Computed values

* single oxygen vacancy near the interface between (100)-oriented orthorhombic HfO2 and the amorphous Al2O3 beneath it, 4.6 Å into the orthorhombic HfO2 from interface 2, at a site bonded to 3 Hf: r2SCAN (remark: one site in one model; shallow levels aren't counted) stable charge state (E_F at VBM of orthorhombic HfO2) 2 e, most stable charge state for E_F at the conduction band minimum of orthorhombic HfO2 -2 e